With r2SCAN+D4, we obtain for BiSb3Te6 (space group No. 166) a cell volume per atom of 33.7 A^3/atom.
With r2SCAN+rVV10, we obtain for FeNbSe3 (space group P21/m) a cell volume per atom of 22.0 A^3/atom.
Calculations on Au4Ba5Mg4 (space group No. 12) (elements: metals) with DFT (r2SCAN) (remark: another defect is cheaper) yield an E_form of the lowest-energy stoichiometric antisite pair of 1.01 eV.
Calculations on Fe3InGe2 (space group P6/mmm) with DFT (r2SCAN) yield a shear modulus of 67 GPa and a Young's modulus of 170 GPa.
With DFT (r2SCAN), we obtain for As3In5Se3 (10-10) (space group No. 157) an E_surf of 0.46 J/m².
With r2SCAN+U, we obtain for Cu7Cr8VO32 (space group P-1) a density ρ of 4.20 g/cm^3, a formation energy ΔE_cp relative to the most competing phases of 46 meV atom⁻¹ and an electronic DOS g(E_F) of 0.16 per eV per atom.
With hybrid DFT (HSE06), we obtain for Bi2HgSe4 (space group No. 12) a theoretical min. direct gap of 1.23 eV and a theoretical band gap including spin-orbit coupling of 0.88 eV.
Calculations on CdMgP4Sn2 (space group No. 82) with derived from a search for surface states (r2SCAN+rVV10) (remark: may differ on a face or cut of like energy) yield a surface band gap as a percentage of the bulk gap at the semi-local level of 83 %.
Calculations on As3LiSn2 (010) (space group No. 9) with DFT (r2SCAN) yield a r²SCAN ΔE_ads(C) of 3.64 eV.
Calculations on rock-salt holmium monoantimonide with DFT (r2SCAN) yield an E_form of the lowest-energy stoichiometric antisite pair of 7.40 eV.
With learned potential, on a structure that it relaxed and DFT didn't, we obtain for a (110) slab of eta-phase (Nb3Ni2Si) an E_ads of OH (MLIP energy and geometry, no DFT relaxation) of -2.15 eV.
Calculations on tribarium diarsenate (space group No. 166) with hybrid DFT (HSE06) yield a theoretical min. direct gap of 6.49 eV and a theoretical band gap including spin-orbit coupling of 6.27 eV.
With r2SCAN+rVV10, we obtain for LaRuSi3 (space group I4mm) an equilibrium crystal shape (ECS) elongation of 1.15, an equilibrium morphology flatness of 1, a largest {hkl} Wulff area fraction of 38 %, a ⟨γ⟩_Wulff of 1.644 J/m², an E_f of a 5 nm nanoparticle of -0.511 eV per atom and an ECS sphericity of 0.96.
With DFT (r2SCAN), we obtain for BaNiZn2 (space group No. 63) a shear modulus of 25 GPa and a Young's modulus of 64 GPa.
Calculations on Gd5O12Y3 (space group No. 24) with r2SCAN (on a learned potential's structures, which DFT didn't relax again where its forces were small, with any size correction from that potential's own relaxations) yield an interstitial Cu migration barrier along the lowest-energy path of 0.991 eV.
With r2SCANh, we obtain for C8Ga24N24PbSi7 (space group No. 8) a theoretical electronic band gap of 3.44 eV.
With r2SCAN+rVV10, we obtain for C2H4O2SeS (100) (space group No. 7) an E_surf of 0.20 J/m².
Calculations on cobalt at an interstitial site in BeGeN2 (space group No. 33) with the study of a defect in HSE06 (with r2SCAN's lattice and size correction) yield a depth of the defect donor level from the conduction band edge (HSE06 hybrid functional) of 1.34 eV, a defect acceptor ionization energy E_A − E_V calculated with HSE06 of 4.06 eV and a deepest defect level from the nearest band edge (HSE06) of 1.34 eV.
With hybrid DFT (HSE06), we obtain for chalcopyrite AuInTe2 (remark: without spin-orbit coupling) a theoretical electronic band gap of 0.05 eV.
Calculations on C2PbTi3 (space group No. 194) (spin-paired calculation) with DFT (r2SCAN) yield a cell volume per atom of 13.7 A^3/atom.
Calculations on CaBeO2 (space group P212121) with hybrid DFT (HSE06) yield a theoretical min. direct gap of 7.17 eV and a density ρ of 3.34 g/cm^3.
With HSEsol, we obtain for Al8GaIn3Sb12 (space group No. 1) a theoretical band gap including spin-orbit coupling of 1.29 eV, a density ρ of 4.85 g/cm^3 and a formation energy ΔE_cp relative to the most competing phases of 4 meV atom⁻¹.
With r2SCANh, we obtain for Mg24S32SrZn7 (space group No. 215) a cell volume per atom of 22.3 A^3/atom.
Calculations on Li2Mg2Si4O11 (space group P-1) with DFT (r2SCAN) yield a bulk modulus of 82 GPa.
With RPBE, we obtain for BiPtSe (space group No. 198) (face: (1 1 0)) (remark: on (110)) a potential of zero charge (RPBE) of -0.16 V and a C_dl (RPBE) of 15.5 μF/cm².
With a search for surface states (r2SCAN), we obtain for aluminum orthoarsenate (space group No. 152) (face: (0 1 2), atoms: as cut) a theoretical combined extension of occupied and unoccupied surface states into the gap of 4.37 eV, a theoretical extension of filled surface states into the gap from the valence band edge of 2.83 eV and a theoretical extent of unoccupied surface states into the band gap of 1.54 eV.
Calculations on M-YTaO4 (space group C2/c) with r2SCAN (on a learned potential's structures, which DFT didn't relax again where its forces were small, with any size correction from that potential's own relaxations) (remark: here with no correction for the supercell's size) yield an activation barrier for oxygen vacancy migration in three dimensions of 0.86 eV.
Calculations on B2Fe3Ni3 (10-3) (space group No. 4) with DFT (r2SCAN) yield a vacuum work function of 4.86 eV.
With r2SCAN+rVV10, we obtain for GaNiZn (space group No. 139) a theoretical electronic band gap of 0.00 eV.
Calculations on CuHg2InSe4 (space group No. 121) (elements: metals) with r2SCAN+rVV10 yield an E_form of the lowest-energy stoichiometric antisite pair of 0.11 eV.
With r2SCAN+U, we obtain for Mo4O4(PO4)5 (space group Cc) (remark: the magnetic order is undecided) a max. atomic moment of 0.43 μ_B, a magnetisation μ_0M of 0.02 T and a ferromagnetic stabilization energy relative to the lowest competing magnetic order of 0.0 meV per magnetic atom.
Calculations on GeNiO4Zn (001) (space group No. 91) with DFT (r2SCAN) (remark: may be polar) yield an E_surf of 1.60 J/m².